DFT results

When Sb2O3 (phase not stated) is measured, the refractive index is 2 (powder, pigment). Calculations on Sb2O3 (space group R-3c) with r²SCAN yield a photon energy at which the absorption coefficient reaches 10 μm⁻¹ of 3.260 eV, a reflectivity R(λ = 589 nm) of 19.70 %, a RI at 589 nm of 2.596, an extinction coefficient at 589 nm of 0.000, a RI at 193 nm of 2.434 and an extinction coefficient at 193 nm of 1.558. With GGA-PBEsol, we obtain for Al4Ga2P5As (space group P3m1) (under biaxial strain of -4.5% in the (0001) plane) a photon energy at which the absorption coefficient reaches 10 μm⁻¹ of 3.001 eV, a reflectivity R(λ = 589 nm) of 31.58 %, a RI at 589 nm of 3.566, an extinction coefficient at 589 nm of 0.035, a RI at 193 nm of 1.340 and an extinction coefficient at 193 nm of 2.848. With HSE12, we obtain for NbAlSc2O7 (space group Cm) a photon energy at which the absorption coefficient reaches 10 μm⁻¹ of 6.522 eV, a reflectivity R(λ = 589 nm) of 9.347 %, a RI at 589 nm of 1.881, an extinction coefficient at 589 nm of 0.000, a RI at 193 nm of 2.588 and an extinction coefficient at 193 nm of 0.045. Calculations on SnK2Br6 (space group I4/m) (in the unit cell of K2GeBr6) with HSEsol yield a photon energy at which the absorption coefficient reaches 10 μm⁻¹ of 3.451 eV, a reflectivity R(λ = 589 nm) of 10.79 %, a RI at 589 nm of 1.979, an extinction coefficient at 589 nm of 0.000, a RI at 193 nm of 2.656 and an extinction coefficient at 193 nm of 0.727. With HSE03, we obtain for Mg2AgO6I (space group R3) a photon energy at which the absorption coefficient reaches 10 μm⁻¹ of 5.057 eV, a reflectivity R(λ = 589 nm) of 10.67 %, a RI at 589 nm of 1.970, an extinction coefficient at 589 nm of 0.014, a RI at 193 nm of 2.123 and an extinction coefficient at 193 nm of 0.443. In the lab, unstrained PbCsI3 (phase not stated) shows a refractive index of 2.46 (at 435 nm). With HSE, we obtain for PbCsI3 (space group Cmcm) (biaxially strained by +1.6% in the (001) plane, cell otherwise fixed) a photon energy at which the absorption coefficient reaches 10 μm⁻¹ of 3.332 eV, a reflectivity R(λ = 589 nm) of 15.15 %, a RI at 589 nm of 2.275, an extinction coefficient at 589 nm of 0.000, a RI at 193 nm of 1.476 and an extinction coefficient at 193 nm of 0.504. With GW (G₀W₀@HSE06), we obtain for SiC2N4 (space group Pn-3m) (under biaxial strain of +1.2% in the (111) plane) a photon energy at which the absorption coefficient reaches 10 μm⁻¹ of 7.740 eV, a reflectivity R(λ = 589 nm) of 4.248 %, a RI at 589 nm of 1.519, an extinction coefficient at 589 nm of 0.000, a RI at 193 nm of 1.786 and an extinction coefficient at 193 nm of 0.000. With HSE, we obtain for Ba2KO6Br (space group R-3) a photon energy at which the absorption coefficient reaches 10 μm⁻¹ of 5.326 eV, a reflectivity R(λ = 589 nm) of 8.997 %, a RI at 589 nm of 1.857, an extinction coefficient at 589 nm of 0.000, a RI at 193 nm of 2.016 and an extinction coefficient at 193 nm of 0.044. Calculations on Zn5MgS6 (space group C222) (-2% [001] uniaxial strain) with HSE yield a photon energy at which the absorption coefficient reaches 10 μm⁻¹ of 4.838 eV, a reflectivity R(λ = 589 nm) of 15.56 %, a RI at 589 nm of 2.303, an extinction coefficient at 589 nm of 0.000, a RI at 193 nm of 3.157 and an extinction coefficient at 193 nm of 0.831. With r²SCAN, we obtain for Mg2PbZnS4 (space group Pm) a photon energy at which the absorption coefficient reaches 10 μm⁻¹ of 2.700 eV, a reflectivity R(λ = 589 nm) of 20.93 %, a RI at 589 nm of 2.687, an extinction coefficient at 589 nm of 0.000, a RI at 193 nm of 2.103 and an extinction coefficient at 193 nm of 1.546. With LAK, we obtain for Na2PbSiSe4 (space group I-42m) a photon energy at which the absorption coefficient reaches 10 μm⁻¹ of 1.971 eV, a reflectivity R(λ = 589 nm) of 35.73 %, a RI at 589 nm of 3.320, an extinction coefficient at 589 nm of 1.414, a RI at 193 nm of 1.613 and an extinction coefficient at 193 nm of 1.079. With r2SCAN50, we obtain for Mo2CdCaO8 (space group I-4) (in the unit cell of SrCaMo2O8) a photon energy at which the absorption coefficient reaches 10 μm⁻¹ of 8.152 eV, a reflectivity R(λ = 589 nm) of 8.913 %, a RI at 589 nm of 1.851, an extinction coefficient at 589 nm of 0.000, a RI at 193 nm of 2.112 and an extinction coefficient at 193 nm of 0.000. With evGW0@r2SCAN, we obtain for Li4BaSb2 (space group R-3m) a photon energy at which the absorption coefficient reaches 10 μm⁻¹ of 2.295 eV, a reflectivity R(λ = 589 nm) of 31.61 %, a RI at 589 nm of 3.567, an extinction coefficient at 589 nm of 0.058, a RI at 193 nm of 1.077 and an extinction coefficient at 193 nm of 2.112. With HSE, we obtain for BeHgMg2Te4 (space group P3m1) a photon energy at which the absorption coefficient reaches 10 μm⁻¹ of 3.057 eV, a reflectivity R(λ = 589 nm) of 21.84 %, a RI at 589 nm of 2.738, an extinction coefficient at 589 nm of 0.201, a RI at 193 nm of 2.022 and an extinction coefficient at 193 nm of 2.296. When unstrained LaF3 (tysonite, P-3c1) is measured, the refractive index is 1.6 (single crystal). With GGA-PBEsol, we obtain for LaF3 (space group P6_3/mmc) (under uniaxial strain of +2% in the [0001] direction, other dimensions fixed) a photon energy at which the absorption coefficient reaches 10 μm⁻¹ of 6.482 eV, a reflectivity R(λ = 589 nm) of 7.462 %, a RI at 589 nm of 1.752, an extinction coefficient at 589 nm of 0.000, a RI at 193 nm of 2.297 and an extinction coefficient at 193 nm of 0.075. Calculations on Li3AsO4 (space group P-43n) (-3% biaxial strain in the (001) plane) with LAK yield a photon energy at which the absorption coefficient reaches 10 μm⁻¹ of 6.137 eV, a reflectivity R(λ = 589 nm) of 6.814 %, a RI at 589 nm of 1.706, an extinction coefficient at 589 nm of 0.000, a RI at 193 nm of 2.097 and an extinction coefficient at 193 nm of 0.238. As measured, unstrained SnSe (Pnma) has a refractive index of 3.8 (at 589 nm). With HSE, we obtain for SnSe (space group I4/mmm) (in the unit cell of PbSe) a photon energy at which the absorption coefficient reaches 10 μm⁻¹ of 1.434 eV, a reflectivity R(λ = 589 nm) of 52.97 %, a RI at 589 nm of 5.671, an extinction coefficient at 589 nm of 1.931, a RI at 193 nm of 0.995 and an extinction coefficient at 193 nm of 1.301. With HSE, we obtain for CuSiPS (space group R3m) a photon energy at which the absorption coefficient reaches 10 μm⁻¹ of 2.974 eV, a reflectivity R(λ = 589 nm) of 26.68 %, a RI at 589 nm of 3.131, an extinction coefficient at 589 nm of 0.132, a RI at 193 nm of 2.094 and an extinction coefficient at 193 nm of 2.101. In the lab, MoS2 (hexagonal, P63/mmc) at ambient pressure shows a refractive index of 4.7 (at 589 nm, single value for anisotropic crystal). Calculations on MoS2 (space group P-6m2) (at 2 GPa) with AK13 yield a photon energy at which the absorption coefficient reaches 10 μm⁻¹ of 1.854 eV, a reflectivity R(λ = 589 nm) of 40.46 %, a RI at 589 nm of 4.364, an extinction coefficient at 589 nm of 0.738, a RI at 193 nm of 1.379 and an extinction coefficient at 193 nm of 2.377. With HSE, we obtain for tetragonal SrSnO3 (space group I4/mcm) (-2.4% uniaxial strain along [110]) a photon energy at which the absorption coefficient reaches 10 μm⁻¹ of 5.339 eV, a reflectivity R(λ = 589 nm) of 9.429 %, a RI at 589 nm of 1.886, an extinction coefficient at 589 nm of 0.000, a RI at 193 nm of 2.094 and an extinction coefficient at 193 nm of 0.235. Calculations on 2H-YCuO2 (space group P63/mmc) (-4.5% biaxial strain in the (0001) plane) with evGW0@r2SCAN yield a photon energy at which the absorption coefficient reaches 10 μm⁻¹ of 4.414 eV, a reflectivity R(λ = 589 nm) of 12.51 %, a RI at 589 nm of 2.095, an extinction coefficient at 589 nm of 0.000, a RI at 193 nm of 1.773 and an extinction coefficient at 193 nm of 0.712. Calculations on RbAlS2 (space group Immm) with TASK yield a photon energy at which the absorption coefficient reaches 10 μm⁻¹ of 6.633 eV, a reflectivity R(λ = 589 nm) of 7.545 %, a RI at 589 nm of 1.757, an extinction coefficient at 589 nm of 0.000, a RI at 193 nm of 2.289 and an extinction coefficient at 193 nm of 0.148. With GGA-PBEsol, we obtain for Au2BaSiS3Se (space group P1) a photon energy at which the absorption coefficient reaches 10 μm⁻¹ of 2.398 eV, a reflectivity R(λ = 589 nm) of 29.03 %, a RI at 589 nm of 3.324, an extinction coefficient at 589 nm of 0.192, a RI at 193 nm of 1.926 and an extinction coefficient at 193 nm of 1.872. Calculations on NaRbPo (space group P4/nmm) with HSE yield a photon energy at which the absorption coefficient reaches 10 μm⁻¹ of 3.155 eV, a reflectivity R(λ = 589 nm) of 18.24 %, a RI at 589 nm of 2.485, an extinction coefficient at 589 nm of 0.107, a RI at 193 nm of 1.294 and an extinction coefficient at 193 nm of 1.540.